DFT results

According to LDA, the N(C) defect (next to 3 Nb and 1 Si) in TaNb₂SiC₄ [P3m1, #156] (1 in 16) has a near-Fermi-level density of states (DOS, window half-width ≈ 0.4 eV) of 0.435 states/eV per atom. At the LDA level, a (110) film of Sr4RhAg2 (about 13 Å thick (on the ordered crystal's own axes), with Ba for the outermost Sr) shows a near-Fermi-level density of states (DOS, window half-width ≈ 0.2 eV) of 0.659 states/eV per atom.